DFT results

ZrTi3O8 (C2/m), +2% biaxial strain in the (001) plane; rigid-ion Morse (force field); mean atomic volume: 11.2 Å³/atom
cubic TiPbBa₂O₆ (Fm3̄m); SevenNet-l3i5 (machine-learned potential); mean atomic volume: 14.7 Å³/atom